Simulation summary

| crystal | system | functional | remark | result |
|---|---|---|---|---|
| 4H-SiC:Ga (P63mc, [Ga] = 3.0×10²¹ cm⁻³, 6.25% of C sites) | neutral dopant in a periodic supercell, hexagonal site with 4 Si neighbors, undoped r2SCAN lattice parameters, 3m site symmetry, without SOC | TASK on r2SCAN geometries | not checked against measurements; another form is close in energy, and other methods may prefer it; the valence band edge is ill-defined | dopant-induced shift ΔE of the lowest-lying sublevel of the majority-spin valence-band edge -0.281 eV; spectral weight of the lowest level of the split valence band edge (majority spin) 69 %; change in energy with doping of the next-to-lowest level split from the top of the valence band, for majority spin 2.467 eV; spectral weight of the second-lowest majority-spin level derived from the valence-band edge 21 % |
| bare TiN(100) | tetrakis(dimethylamido)molybdenum adsorbed on a full inhibitor layer of acetylacetone (enol) (bound by Hacac → C5H7O2* + ½ H2; 3.4 per nm²), less one molecule per cell,, 1.78 nm² cell | r2SCAN+rVV10 | not checked against measurements | energy of molecular adsorption, with negative values meaning bound -0.69 eV |
| missing silicon atom near the interface of pseudomorphic Si₀.₇₅Ge₀.₂₅ on Si(001) | 0.7 Å into the Si from interface 1, at a site bonded to 4 Si | TASK | one site in one model; one charge is only metastable; a nearby site is lower; a lower state of another sort isn't counted; the same calculation in HSE06 missed its lab check | +2/+1 trap level above the Si₀.₇₅Ge₀.₂₅ valence band edge -0.33 eV; +1/0 trap level above the Si₀.₇₅Ge₀.₂₅ valence band edge -0.26 eV |
| N-Al2Ga dangling bond near the polar Al₀.₂₅Ga₀.₇₅N/SiO₂ interfaces | 1.0 Å inside Al₀.₂₅Ga₀.₇₅N from interface 2, SiO₂/Al₀.₂₅Ga₀.₇₅N on the (0001̄) N face | DFT (r2SCAN) | one site in one model; the same calculation in HSE06 failed its lab check on Si and SiC | 0/-1 trap level above the Al₀.₂₅Ga₀.₇₅N valence band edge 1.27 eV |